Simulation summary

BiNiDy [F4̄3m]
functional: DFT-r2SCAN
remark: 4f levels left out
hull distance: 0.0 meV atom⁻¹
calculated density: 10.76 g cm⁻³
ΔEf with SOC: -0.743 eV atom⁻¹

C₂₆H₃₀Co₂N₁₆O₆ [P1̄]
functional: r2SCAN+rVV10
E_VBM − E_VBM(opposite spin): 0.25 eV
fully spin-polarised energy range at the bottom of the conduction band: 0.00 eV

LaCoIn2 [Cmcm]
functional: DFT-r2SCAN
imaginary part of the interband dielectric function at 3 eV: 18
imaginary part of the interband dielectric function at 5 eV: 7.2

ZrPd3 [Pm-3m]
functional: DFT-r2SCAN
avg. Bader vol. (Zr): 12.5 Å^3
avg. Bader vol. (Pd): 17.1 Å^3

Co₂ScBC [Cmcm]
functional: DFT-r2SCAN
reflectance at 450 nm: 50 %
reflectance at 550 nm: 54 %
reflectance at 633 nm: 54 %
reflectance at 650 nm: 54 %

Al₃Ir₂La₂ [C2/m]
functional: DFT-r2SCAN
second-order elastic constant C11: 131 GPa
second-order elastic constant C12: 87.8 GPa
second-order elastic constant C13: 67.0 GPa
second-order elastic constant C22: 178 GPa
second-order elastic constant C23: 81.3 GPa
second-order elastic constant C33: 174 GPa

IrEuSr₃O₆ [R3̄c]
functional: DFT-r2SCAN
maximum sphere-projected spin moment: 6.13 μB

SmRbS₂ [R3̄m]
functional: r2SCAN+rVV10
bulk modulus B0: 47 GPa

IrCu2Zn [I-4m2]
functional: DFT-r2SCAN
electric field gradient Vzz at Zn: -2.19 ×10²¹ V/m²
EFG asymmetry parameter η at the Zn site: 0.00
modulus of the zinc nuclear quadrupole coupling e²Qq/h: 6.47 MHz
highest-frequency Zn NQR line: 1.94 MHz

Mg5Bi2 [C2/c]
functional: r2SCAN+rVV10
per-atom electron population of the occupied Bi(6s) states: 1.9
centroid of the occupied Bi 6s PDOS (EF = 0): -11.40 eV
per-atom electron population of the occupied Bi(6p) states: 4.5
centroid of the occupied Bi 6p PDOS (EF = 0): -3.08 eV

Sn₂In₆RhLa₂ [P4/mmm]
functional: DFT-r2SCAN
electric field gradient Vzz at La: 0.80 ×10²¹ V/m²
EFG asymmetry parameter η at the La site: 0.00
modulus of the lanthanum nuclear quadrupole coupling e²Qq/h: 3.97 MHz
highest-frequency La NQR line: 0.851 MHz
electric field gradient Vzz at Rh: -0.96 ×10²¹ V/m²
EFG asymmetry parameter η at the Rh site: 0.00

PtNbGe [Pnma]
functional: DFT-r2SCAN
colour parameter L*: 77
a* value: 0.00
b* (CIELAB color): 2
CIELAB chroma C*: 2

Zr2Ga2Al [C2/m]
functional: DFT-r2SCAN
computed band gap: 0.0 eV

Cs2GeOS2 [C2/m]
functional: r2SCAN+rVV10
electric field gradient Vzz at Ge: 9.89 ×10²¹ V/m²
EFG asymmetry parameter η at the Ge site: 0.44
modulus of the germanium nuclear quadrupole coupling e²Qq/h: 46.9 MHz
highest-frequency Ge NQR line: 7.69 MHz
electric field gradient Vzz at O: -9.37 ×10²¹ V/m²
EFG asymmetry parameter η at the O site: 0.87

PdRb₂BrCl₃ [Amm2]
functional: r2SCAN+rVV10
electric field gradient Vzz at Rb: 1.63 ×10²¹ V/m²
EFG asymmetry parameter η at the Rb site: 0.65
modulus of the rubidium nuclear quadrupole coupling e²Qq/h: 5.25 MHz
highest-frequency Rb NQR line: 2.81 MHz
electric field gradient Vzz at Br: 39.6 ×10²¹ V/m²
EFG asymmetry parameter η at the Br site: 0.12

Sc₂Ce₂Si₂C [I4/mmm]
functional: DFT-r2SCAN
plasma frequency: 1.18 eV
rms electron group velocity at EF: 2.22 ×10⁵ m/s
product of electrical resistivity ρ and carrier mean free path λ: 108 ×10⁻¹⁶ Ω m²
minimum unscreened plasma frequency: 1.08 eV
maximum plasma frequency: 1.22 eV
ρλ product along the best axis: 99.3 ×10⁻¹⁶ Ω m²

Rb₅AgO₅C [Pmm2]
functional: r2SCAN+rVV10
NN C–O separation: 1.29 Å
NN Ag–O separation: 2.01 Å
NN Rb–O separation: 2.71 Å

IrSBr [Pmmn]
functional: r2SCAN+rVV10 shifted to the HSE06 gap
long-wavelength refractive index: 3.44
clamped-ion dielectric permittivity ε(∞): 11.8
refractive index n (λ = 589 nm): 3.93
optical anisotropy Δn in the long-wavelength limit: 1.928
refractive-index anisotropy at 589 nm: 3.044
photon energy hν at the 1 per micron onset of direct absorption: 1.15 eV

Mg2Au5Ga [Pbam]
functional: DFT-r2SCAN
Au 5d PDOS at EF (states/eV/Au atom): 0.068
Ga 4s PDOS at EF (states/eV/Ga atom): 0.12
Ga 4p PDOS at EF (states/eV/Ga atom): 0.34

PdFeHf₂ [P4/mmm]
functional: DFT-r2SCAN
second-order elastic constant C11: 239 GPa
second-order elastic constant C12: 102 GPa
second-order elastic constant C13: 115 GPa
second-order elastic constant C33: 239 GPa
second-order elastic constant C44: 51.4 GPa
second-order elastic constant C66: 45.8 GPa

AgInTiTe3 [P21/m]
functional: r2SCAN+rVV10
colour parameter L*: 74
a* value: 0.00
b* (CIELAB color): 4
CIELAB chroma C*: 4

SnCu₂Y₂ [Cmmm]
functional: DFT-r2SCAN
electric field gradient Vzz at Sn: 15.3 ×10²¹ V/m²
EFG asymmetry parameter η at the Sn site: 0.33

BiPtBa [C2/m]
functional: r2SCAN+rVV10
formation energy: -0.9 eV atom⁻¹

Zr4AuGa3 [Pmm2]
functional: DFT-r2SCAN
N(EF) with SOC: 0.79 per eV per atom